Computed values

crystal	symmetry	case	functional	remark	result	expt.
triclinic Zn2HgS3	P1, #1	-	PET-MAD-S 1.6+D3(BJ) (machine-learned potential)	-	volume 19.3 Å^3/atom	-
Y2IrNiAl	Imm2	(100) surface, 8.3 Å film	LDA	doubtful: it includes the strain energy of another functional's geometry	E_surf 1.87 J m⁻²	-
orthorhombic Cs2SnBrI3(100)	Immm, #71	8.6 Å film	HISS	-	theoretical direct gap E_g,dir 2.026 eV	-
tetragonal Ta7Mo(100)	I4/mmm, #139	6.9 Å film	HSE	doubtful: it includes the strain energy of another functional's geometry	E_surf 2.70 J m⁻²	-
A15 Nb3Si	Pm-3n, #223	Re atom occupying a Nb lattice site, 1 in 24	r2SCAN+rVV10	-	substitutional energy -0.30 eV	-
tetragonal FePt4Zn(101)	P4/mmm, #123	10.6 Å film	SevenNet-l3i5 (machine-learned potential)	-	E_surf 1.27 J m⁻²	-
rhombohedral CoNi2Zn(10-10)	R-3m, #166	5.8 Å film	LDA	doubtful: it includes the strain energy of another functional's geometry	E_surf 2.74 J m⁻²	-
trigonal Cd3ZnS3Te(11-20)	P3m1, #156	10.3 Å film	HSE	-	average nearest-neighbor distance ⟨d_NN⟩ 2.472 Å; extent of the slab's atomic coordinates along the surface normal 9.737 Å; closest atom–atom distance 2.252 Å	-
monoclinic ZrPt2S2Se4	Cm, #8	Sb atom occupying a S lattice site (next to 1 Pt and 2 Zr), 12.5% Sb	r2SCAN0	-	total magnetization of the cell 1 μB; max. atomic spin moment m_s 0.300 μB	-
trigonal TiNb2Ru3(10-10)	P-3m1, #164	7.6 Å film	HISS	-	electronic DOS in a window of about ±0.2 eV centered on the Fermi energy 0.570 states/eV per atom	-
monoclinic Pt4S4Se3Te	Pm, #6	Cl atom occupying a S lattice site (site 3 of 4), 1 in 8	LDA	-	electronic DOS in a window of about ±0.4 eV centered on the Fermi energy 0.275 states/eV per atom	-
orthorhombic Sr4Fe4O11	Cmmm, #65	N atom occupying an O lattice site (site 1 of 3), 1 in 22	r²SCAN	not the ground state	a 7.649 Å; lattice parameter b 10.95 Å; unit cell dimension c 5.459 Å; average bond length at the dopant site (2 nearest neighbors) 1.815 Å; change in average atomic volume -0.200 %	-
wurtzite ZnS	P63mc	Ir substituting for Zn, 1 in 18	GGA-PBEsol	doubtful	theoretical largest energy gap near the Fermi level 0.397 eV	undoped ZnS (2H, P63mc): band gap = 3.91 eV (2 K, gap at Gamma)
orthorhombic YSc3Sb3Te	Amm2, #38	-	SG4	doubtful: it includes the strain energy of another functional's geometry	E_mix (ref. Sc4Sb3Te and Y4Sb3Te, both Cmmm) 11.10 meV per atom	-
orthorhombic SnHg3Se4(110)	Pmn2_1, #31	11.4 Å film	r²SCAN	-	E_surf 0.06 J m⁻²	-
SrMgZn2Ge2	-	(11-20) thin film, about 9 Å thick (on the ordered crystal's own axes), with Ag for the outermost Zn	MS1	-	electronic DOS in a window of about ±0.2 eV centered on the Fermi energy 0.432 states/eV per atom	-
monoclinic Fe6Co2PdPtNi2	Cm, #8	-	PET-OMat-S (machine-learned potential)	-	polycrystalline shear wave velocity 2.522 km s⁻¹; θ_D from elastic constants 365.4 K	-
Bi4MoWO12	Cm	-	r²SCAN	-	ρ 8.724 g/cc; average nearest-neighbor distance ⟨d_NN⟩ 2.046 Å; a 16.16 Å; lattice parameter b 3.817 Å; unit cell dimension c 8.255 Å; lattice angle β of the conventional cell 102.2 deg	-
monoclinic V2SeS3H2	Pm, #6	-	LDA	doubtful: it includes the strain energy of another functional's geometry	E_mix (ref. VSe2H and VS2H, both R3m) -0.710 meV per atom	-
GaNbO4	P2/c	-	GGA-PBEsol	-	electron effective mass 1.05 mₑ	-
Mg4ZnIn5	P-1	neutral In vacancy (next to 4 In, 7 Mg and 1 Zn), 30-atom cell	HSE	-	electronic DOS in a window of about ±0.4 eV centered on the Fermi energy 0.342 states/eV per atom	-
2H-copper aluminum oxide	P6_3/mmc, #194	P atom occupying a Cu lattice site, 1 in 8	HSE	doubtful: it includes the strain energy of another functional's geometry	substitutional energy 1.77 eV	-
orthorhombic Hf3Zr3CN5	Pmm2, #25	-	r²SCAN	-	a 3.237 Å; lattice parameter b 4.572 Å; unit cell dimension c 9.719 Å	-
FrSnAs	P63mc	-	GGA-PBEsol	-	electron effective mass 0.78 mₑ	-
trigonal YTlGeBr6	P312, #149	neutral interstitial Tl, 27-atom cell, from the pure elements	MACE-MPA-0 (machine-learned potential)	-	E_f 0.19 eV	-
SrCeI4	C2/c	(100) surface, 4.2 Å film	r²SCAN	-	electron affinity 3.33 eV	-
monoclinic La6Ru2Zn	C2/m, #12	Ga atom occupying a Zn lattice site, 1 in 4	WC	-	electronic DOS in a window of about ±0.4 eV centered on the Fermi energy 1.006 states/eV per atom	-
trigonal Hf3TiAs4(11-20)	P3m1, #156	9.3 Å film	HSE	-	theoretical band gap 0.00 eV	-
triclinic ZnCdAs8	P-1, #2	-	GGA-PBEsol	doubtful: the cell and its end members may not have kept one structure	E_mix (ref. CdAs4 and ZnAs4, both P21/c) 2.484 meV per atom	-
rhombohedral In2S2Se	R-3m, #166	-	HSE06+D3	-	volume 23.6 Å^3/atom	-
monoclinic Mg8Pd2Ag4SnSi	C2/m, #12	-	PET-OMAD-S (machine-learned potential)	-	volume 17.7 Å^3/atom	-
CeNbO4	I41/a	-	WC	-	electronic DOS in a window of about ±0.4 eV centered on the Fermi energy 1.235 states/eV per atom; spin polarisation in the vicinity of the Fermi level 76.16 %; max. atomic spin moment m_s 0.844 μB	-